DFT results

- VCo3Pd2 [C2/m], (001) surface: DFT-PBEsol surface formation energy 1.92 J/m2
- Sc6MnNi [Imm2]: DFT (r2SCAN) magnetic moment per atom 0.32 μ_B/atom